Relaxed structures from a DFT study of O on C's site at the perfect screw dislocation in SiC (F-43m)

They can include metastable forms and reference structures, such as a clean host or a free molecule. Learned potentials proposed many of the starting structures, and made any amorphous part.

The defect in the dipole's cell (C287OSi288), relaxed in r2SCAN:
576
Lattice="16.3671 -15.1168 1.5399 15.8743 15.1168 -1.5401 0 0 12.3218" pbc="T T T"
Si 23.155 7.87 -0.749
C 21.362 7.277 -0.593
Si 10.649 5.296 -0.5
C 10.65 7.18 -0.532
Si 19.551 10.427 -0.456
C 14.237 4.708 -0.38
C 19.582 4.77 -0.448
Si 16.012 5.359 -0.382
C 16.002 7.246 -0.403
Si 12.43 7.827 -0.438
Si 17.781 7.894 -0.437
C 12.427 9.714 -0.397
C 17.771 9.783 -0.389
Si 14.264 2.822 -0.284
Si 14.199 10.367 -0.342
C 14.178 12.253 -0.228
Si 15.939 12.913 -0.208
Si 31.344 0.311 0.028
C 15.882 14.8 -0.018
Si 4.423 0.37 0.071
Si 10.873 -2.282 0.285
C 4.375 2.25 0.301
Si 27.689 2.782 0.328
C 25.908 2.117 0.418
C 9.126 -2.992 0.517
Si 6.15 2.864 0.509
Si 9.095 -4.819 0.597
C 6.149 4.749 0.593
Si 24.066 5.343 0.691
C 24.067 7.231 0.737
Si 23.431 -7.292 0.786
C 7.285 -5.363 0.84
C 23.455 -5.421 0.794
Si 7.951 5.311 0.847
C 7.965 7.189 0.831
C 22.264 4.779 0.912
Si 25.224 -4.778 0.995
Si 22.263 2.916 0.978
Si 9.755 7.804 0.976
Si 20.464 7.907 0.986
C 20.46 9.799 1.037
C 25.215 -2.843 1.137
Si 5.42 -2.136 1.146
C 8.268 -0.464 1.115
C 9.805 2.139 1.077
C 11.555 4.679 1.081
Si 13.334 5.325 1.14
Si 18.686 5.387 1.101
C 13.326 7.212 1.116
C 18.68 7.274 1.084
Si 15.103 7.862 1.142
Si 11.539 10.335 1.141
C 3.648 -2.798 1.206
C 20.499 2.245 1.182
Si 11.577 2.791 1.177
C 16.91 4.739 1.164
C 15.092 9.749 1.188
Si 16.866 10.401 1.18
Si 26.993 -2.255 1.289
C 15.163 2.197 1.289
Si 16.931 2.851 1.256
C 16.837 12.287 1.296
Si 20.503 0.337 1.37
C 26.862 -0.377 1.487
C 13.47 -0.349 1.538
C 18.763 -0.286 1.476
Si 9.945 0.261 1.454
Si 15.223 0.31 1.481
C 5.316 -0.256 1.579
Si 1.753 0.343 1.554
Si 28.663 0.283 1.563
C 17.106 -2.823 1.725
Si 13.514 -2.234 1.728
Si 18.887 -2.161 1.677
C 15.413 -12.918 1.752
Si 17.18 -12.26 1.774
C 11.751 -2.888 1.841
C 28.605 2.164 1.815
Si 3.477 2.878 1.843
C 17.162 -10.371 1.878
Si 13.579 -9.791 1.915
Si 18.939 -9.724 1.941
Si 15.353 -7.251 1.913
C 15.345 -5.364 1.87
Si 11.764 -4.772 1.95
Si 17.124 -4.709 1.86
C 11.796 -10.441 1.981
C 13.572 -7.903 1.951
C 18.942 -7.828 1.965
C 20.754 -5.273 2.015
Si 8.177 -2.252 2.003
Si 9.986 -7.287 2.118
Si 20.73 -7.199 2.066
C 9.986 -5.408 2.117
Si 6.998 0.441 2.107
C 7.055 2.305 2.102
Si 24.986 2.795 2.092
C 24.983 4.688 2.16
Si 22.568 -4.811 2.258
Si 23.157 7.877 2.33
Si 6.377 -4.696 2.444
Si 23.145 0.411 2.439
C 26.132 -5.431 2.542
O 22.774 -3.011 2.508
C 6.383 -2.794 2.538
C 23.183 2.282 2.477
Si 8.864 2.792 2.506
C 8.866 4.681 2.456
Si 21.365 5.39 2.491
C 21.364 7.275 2.49
C 19.585 4.758 2.627
Si 10.652 5.303 2.585
C 10.647 7.193 2.557
Si 12.429 7.831 2.646
Si 17.778 7.893 2.642
Si 19.549 10.421 2.623
Si 24.455 -2.296 2.742
Si 19.6 2.87 2.713
C 14.232 4.703 2.7
Si 16.008 5.356 2.697
C 16 7.243 2.677
C 12.421 9.718 2.691
C 17.769 9.779 2.69
Si 14.195 10.37 2.743
C 27.903 -2.894 2.801
Si 2.728 -2.173 2.814
C 12.478 2.159 2.775
C 17.831 2.225 2.809
Si 14.253 2.815 2.795
Si 29.657 -2.235 2.877
C 21.482 -0.342 2.934
C 14.171 12.258 2.861
Si 15.934 12.915 2.879
C 16.128 -0.317 3.041
Si 12.528 0.278 3.028
Si 17.877 0.338 2.988
C 10.725 -0.378 3.122
C 2.63 -0.289 3.062
C 29.599 -0.348 3.053
Si 31.351 0.312 3.092
Si 4.365 0.362 3.144
C 15.868 14.801 3.069
Si 16.191 -2.202 3.227
Si 26.081 0.252 3.154
C 18.078 -12.887 3.293
Si 14.506 -12.297 3.326
C 14.424 -2.862 3.277
C 19.846 -2.808 3.311
C 14.482 -10.409 3.432
Si 16.26 -9.756 3.427
C 18.033 -5.33 3.434
Si 14.444 -4.747 3.399
Si 10.827 -2.254 3.362
C 4.373 2.253 3.382
Si 27.699 2.791 3.419
C 19.832 -10.353 3.491
C 16.254 -7.868 3.455
Si 12.673 -7.284 3.508
Si 18.034 -7.22 3.487
C 12.669 -5.399 3.474
Si 19.815 -4.695 3.506
Si 21.605 -2.168 3.507
C 24.394 -0.507 3.493
C 25.923 2.13 3.52
Si 10.896 -9.81 3.566
Si 21.613 -9.73 3.635
C 10.893 -7.927 3.613
C 9.04 -2.821 3.592
Si 6.139 2.921 3.599
C 21.619 -7.845 3.65
Si 9.063 -4.745 3.673
C 6.143 4.782 3.68
C 23.437 -5.405 3.843
Si 24.06 5.335 3.768
C 24.064 7.225 3.812
Si 23.421 -7.288 3.855
C 7.279 -5.347 3.921
Si 7.949 5.331 3.927
C 7.955 7.218 3.909
C 22.267 4.746 3.994
Si 25.252 -4.855 4.073
Si 22.276 2.857 4.062
Si 9.749 7.812 4.077
Si 20.459 7.905 4.064
C 20.453 9.791 4.118
C 25.301 -3.024 4.196
Si 5.421 -2.157 4.223
C 9.786 2.111 4.181
C 20.504 2.224 4.243
C 11.551 4.668 4.163
C 16.907 4.738 4.239
Si 13.332 5.319 4.221
Si 18.682 5.386 4.172
C 13.326 7.208 4.196
C 18.677 7.271 4.16
Si 15.104 7.86 4.222
Si 11.526 10.332 4.237
C 3.648 -2.808 4.285
Si 11.567 2.775 4.266
Si 16.925 2.85 4.328
C 15.095 9.748 4.268
Si 16.869 10.402 4.259
Si 27.038 -2.288 4.366
C 15.158 2.195 4.361
C 16.843 12.289 4.376
C 18.783 -0.293 4.548
Si 15.211 0.307 4.534
Si 20.553 0.34 4.457
C 13.462 -0.354 4.579
C 27.051 -0.398 4.575
C 5.257 -0.29 4.636
Si 1.751 0.343 4.647
Si 28.745 0.279 4.649
Si 6.978 0.416 4.623
Si 9.897 0.236 4.712
C 15.414 -12.919 4.83
C 17.099 -2.827 4.8
Si 13.502 -2.24 4.784
Si 18.874 -2.17 4.794
Si 17.18 -12.264 4.853
Si 17.119 -4.714 4.945
C 11.741 -2.897 4.89
C 28.622 2.162 4.896
Si 3.476 2.878 4.928
C 17.158 -10.377 4.959
Si 13.58 -9.79 4.998
Si 18.934 -9.732 5.023
C 13.572 -7.902 5.033
C 18.929 -7.846 5.047
Si 15.351 -7.253 4.995
C 15.342 -5.366 4.951
Si 11.76 -4.779 5.015
C 11.799 -10.437 5.066
C 20.709 -5.331 5.101
Si 9.983 -7.292 5.179
Si 20.712 -7.218 5.154
C 9.981 -5.412 5.164
C 22.501 -2.83 5.184
C 24.389 -0.486 5.171
C 7.044 2.238 5.16
Si 24.96 2.795 5.179
C 24.971 4.69 5.241
Si 22.497 -4.728 5.295
Si 8.168 -2.303 5.26
Si 23.154 7.868 5.41
Si 6.366 -4.71 5.532
C 8.856 4.681 5.531
C 6.363 -2.822 5.641
Si 24.308 -2.307 5.585
C 8.26 -0.475 5.603
C 23.163 2.238 5.581
Si 8.843 2.789 5.582
Si 21.361 5.394 5.558
C 10.65 7.179 5.635
C 21.361 7.273 5.564
C 26.115 -5.427 5.656
C 19.58 4.762 5.693
Si 10.649 5.296 5.665
Si 12.43 7.825 5.726
Si 17.781 7.894 5.72
Si 19.551 10.427 5.704
Si 19.586 2.88 5.776
C 14.237 4.707 5.781
Si 16.012 5.358 5.776
C 16.003 7.245 5.757
C 12.426 9.71 5.769
C 17.771 9.782 5.771
Si 14.197 10.365 5.823
C 27.879 -2.901 5.909
Si 2.734 -2.167 5.894
C 12.497 2.161 5.856
C 17.819 2.226 5.877
Si 14.261 2.82 5.874
C 14.178 12.251 5.939
Si 29.641 -2.239 5.974
Si 17.85 0.34 6.048
Si 15.938 12.912 5.956
C 2.661 -0.283 6.147
C 16.093 -0.318 6.105
C 21.37 -0.284 6.066
Si 26.024 0.24 6.059
Si 12.611 0.276 6.103
Si 23.093 0.419 6.121
C 15.881 14.798 6.146
C 10.917 -0.396 6.196
C 29.593 -0.353 6.169
Si 31.343 0.309 6.192
Si 4.423 0.371 6.233
C 14.388 -2.863 6.343
Si 16.146 -2.203 6.29
C 18.076 -12.888 6.375
Si 14.512 -12.294 6.408
C 19.75 -2.807 6.407
Si 10.868 -2.284 6.44
C 14.484 -10.409 6.513
Si 16.259 -9.759 6.508
C 16.248 -7.873 6.537
C 18.014 -5.338 6.519
Si 14.428 -4.748 6.476
C 4.376 2.251 6.462
Si 27.687 2.781 6.49
C 19.831 -10.354 6.573
Si 10.888 -9.807 6.648
Si 12.665 -7.283 6.588
Si 18.027 -7.225 6.57
C 12.654 -5.397 6.553
Si 19.791 -4.694 6.587
Si 21.512 -2.139 6.562
C 25.905 2.116 6.578
Si 21.611 -9.72 6.728
C 10.881 -7.916 6.693
C 21.613 -7.839 6.735
C 9.121 -2.994 6.675
Si 6.15 2.868 6.67
Si 9.092 -4.821 6.756
C 6.148 4.754 6.753
Si 23.405 -7.239 6.929
C 23.396 -5.338 6.911
Si 24.063 5.346 6.851
C 24.066 7.232 6.896
C 7.283 -5.364 6.999
Si 7.943 5.335 6.999
C 7.949 7.225 6.973
Si 25.184 -4.747 7.147
Si 22.249 2.929 7.135
C 22.26 4.788 7.07
Si 9.743 7.826 7.131
Si 20.465 7.908 7.144
C 9.806 2.14 7.239
C 11.557 4.678 7.243
C 18.681 7.274 7.239
C 20.461 9.799 7.196
C 25.141 -2.823 7.253
Si 5.421 -2.136 7.307
C 8.269 -0.464 7.277
C 20.469 2.289 7.315
Si 11.578 2.79 7.339
C 16.91 4.739 7.319
Si 13.336 5.323 7.301
Si 18.685 5.389 7.251
C 13.328 7.21 7.278
Si 15.105 7.86 7.303
C 15.094 9.747 7.349
Si 11.52 10.343 7.296
Si 16.867 10.399 7.341
C 3.65 -2.798 7.368
Si 26.941 -2.253 7.438
C 15.16 2.195 7.445
Si 16.927 2.852 7.408
Si 20.435 0.417 7.512
C 16.838 12.285 7.458
C 26.844 -0.376 7.649
C 18.711 -0.285 7.617
Si 9.947 0.261 7.615
Si 15.212 0.307 7.633
C 13.462 -0.352 7.693
C 5.317 -0.255 7.74
Si 1.753 0.342 7.717
Si 28.651 0.279 7.727
Si 18.754 -2.183 7.832
C 15.412 -12.921 7.915
Si 17.178 -12.264 7.936
C 17.008 -2.831 7.857
Si 13.501 -2.238 7.877
C 17.156 -10.378 8.04
C 15.324 -5.373 8.029
Si 17.093 -4.716 8.022
C 11.742 -2.892 7.994
C 28.6 2.161 7.977
Si 3.477 2.878 8.005
C 11.792 -10.444 8.142
Si 13.575 -9.795 8.077
Si 18.932 -9.731 8.104
C 13.565 -7.908 8.111
C 18.926 -7.845 8.129
Si 15.343 -7.258 8.075
Si 11.76 -4.775 8.108
Si 20.711 -7.207 8.235
C 20.702 -5.322 8.178
Si 8.179 -2.252 8.164
Si 9.984 -7.288 8.279
C 9.983 -5.41 8.276
C 22.449 -2.771 8.348
Si 6.999 0.443 8.268
C 7.056 2.307 8.262
Si 24.974 2.803 8.257
C 24.98 4.695 8.32
Si 22.479 -4.681 8.403
Si 23.158 7.881 8.491
Si 6.378 -4.696 8.604
Si 23.091 0.444 8.629
C 23.165 2.31 8.634
C 8.865 4.691 8.608
C 26.11 -5.41 8.691
C 6.385 -2.794 8.699
Si 8.864 2.799 8.662
Si 10.651 5.311 8.741
Si 21.364 5.401 8.652
C 10.644 7.202 8.709
C 21.365 7.282 8.65
C 19.578 4.783 8.782
C 16.003 7.241 8.838
Si 12.426 7.835 8.803
Si 17.781 7.89 8.802
C 12.417 9.723 8.844
Si 19.55 10.421 8.784
C 27.874 -2.889 8.948
Si 24.255 -2.253 8.867
C 12.482 2.157 8.937
Si 19.583 2.907 8.867
C 14.235 4.702 8.862
Si 16.012 5.354 8.858
C 17.771 9.777 8.85
Si 14.192 10.37 8.9
Si 2.729 -2.174 8.975
Si 29.637 -2.235 9.033
C 21.346 -0.142 9.034
C 17.821 2.238 8.964
Si 14.257 2.813 8.957
C 14.163 12.258 9.015
Si 15.93 12.914 9.036
Si 17.846 0.351 9.137
C 2.631 -0.29 9.224
C 16.104 -0.316 9.196
C 29.592 -0.349 9.214
Si 12.531 0.276 9.19
C 15.867 14.8 9.228
C 10.729 -0.379 9.284
Si 26.045 0.261 9.318
Si 31.345 0.31 9.253
Si 4.366 0.361 9.305
C 14.386 -2.868 9.432
C 19.577 -2.83 9.372
Si 16.134 -2.204 9.376
C 18.078 -12.888 9.454
Si 14.501 -12.301 9.487
Si 10.83 -2.254 9.524
Si 21.228 -1.972 9.483
C 4.374 2.252 9.543
C 14.477 -10.413 9.593
Si 16.254 -9.762 9.588
C 16.242 -7.876 9.617
Si 18.02 -7.227 9.649
C 12.659 -5.403 9.635
C 17.996 -5.345 9.598
Si 14.428 -4.751 9.56
Si 19.765 -4.683 9.636
Si 27.693 2.794 9.579
C 19.832 -10.355 9.652
Si 10.893 -9.809 9.728
Si 12.668 -7.287 9.669
C 24.358 -0.465 9.669
C 25.919 2.144 9.681
Si 21.612 -9.725 9.798
C 10.889 -7.927 9.774
C 21.615 -7.845 9.81
Si 9.065 -4.744 9.835
C 9.043 -2.821 9.753
Si 6.139 2.922 9.76
C 6.145 4.782 9.84
Si 24.061 5.344 9.931
Si 23.408 -7.247 10.003
C 23.415 -5.367 9.997
C 24.066 7.232 9.974
C 7.28 -5.344 10.082
Si 7.949 5.335 10.081
C 7.957 7.22 10.058
Si 25.219 -4.814 10.218
Si 22.264 2.882 10.226
C 22.267 4.765 10.157
Si 9.748 7.821 10.227
Si 20.461 7.908 10.228
C 25.253 -2.989 10.327
C 9.787 2.112 10.339
C 11.551 4.67 10.32
Si 18.685 5.389 10.341
C 18.679 7.274 10.325
C 20.454 9.792 10.28
C 3.65 -2.809 10.446
Si 5.423 -2.158 10.385
C 20.474 2.307 10.404
Si 11.569 2.776 10.425
C 16.91 4.74 10.405
Si 13.333 5.32 10.38
C 13.325 7.21 10.354
Si 15.104 7.86 10.381
C 15.094 9.748 10.425
Si 11.525 10.339 10.387
Si 16.869 10.4 10.419
Si 26.992 -2.281 10.505
C 15.163 2.196 10.528
Si 16.93 2.853 10.495
C 16.841 12.289 10.533
Si 20.501 0.445 10.582
C 13.466 -0.354 10.748
C 27.037 -0.39 10.729
C 18.75 -0.268 10.692
Si 15.215 0.308 10.704
C 5.259 -0.291 10.797
Si 1.75 0.342 10.807
Si 28.733 0.28 10.806
Si 6.979 0.415 10.783
Si 18.753 -2.166 10.891
Si 9.9 0.237 10.873
C 15.412 -12.92 10.991
Si 17.179 -12.264 11.014
C 17.013 -2.827 10.95
Si 13.504 -2.239 10.956
C 17.158 -10.377 11.119
C 15.328 -5.369 11.115
Si 17.099 -4.712 11.104
C 11.744 -2.896 11.058
C 28.62 2.165 11.056
Si 3.476 2.878 11.088
C 11.799 -10.434 11.227
Si 13.578 -9.79 11.159
Si 18.935 -9.73 11.183
C 13.568 -7.903 11.195
C 18.931 -7.843 11.207
Si 15.346 -7.254 11.157
C 20.72 -5.313 11.245
Si 11.76 -4.778 11.179
Si 9.984 -7.289 11.341
Si 20.716 -7.203 11.307
C 9.982 -5.409 11.327
C 24.382 -0.495 11.347
C 7.045 2.236 11.32
Si 24.963 2.801 11.337
Si 8.172 -2.303 11.422
C 24.975 4.696 11.402
Si 22.534 -4.747 11.523
Si 6.368 -4.709 11.694
C 23.17 2.25 11.734
Si 8.844 2.787 11.741
C 8.857 4.678 11.688
Si 21.363 5.398 11.727
C 26.117 -5.415 11.801
C 22.708 -3.008 11.836
C 6.366 -2.822 11.802
Si 24.339 -2.326 11.813
Si 21.286 -1.991 11.83
C 8.262 -0.474 11.763
C 12.499 2.163 12.018
Si 19.594 2.887 11.963
C 27.872 -2.894 12.054
Si 2.733 -2.168 12.053
Si 29.637 -2.236 12.126
C 21.357 -0.172 12.143
C 17.828 2.232 12.052
Si 26.019 0.237 12.219
Si 17.867 0.346 12.217
C 29.593 -0.35 12.324
C 2.66 -0.284 12.307
C 16.109 -0.314 12.283
Si 12.615 0.278 12.269
Si 23.092 0.427 12.256
C 10.921 -0.394 12.36
C 18.076 -12.887 12.536
C 14.401 -2.858 12.526
C 19.702 -2.78 12.456
Si 16.163 -2.2 12.476
Si 14.511 -12.292 12.567
Si 14.433 -4.745 12.644
C 14.486 -10.406 12.673
C 19.832 -10.353 12.734
Si 16.262 -9.754 12.667
C 16.255 -7.867 12.697
Si 18.035 -7.213 12.724
C 12.658 -5.393 12.718
C 18.029 -5.326 12.675
Si 19.811 -4.653 12.702
Si 10.89 -9.803 12.809
Si 12.668 -7.28 12.751
Si 21.612 -9.722 12.887
C 10.884 -7.912 12.855
C 21.622 -7.84 12.894
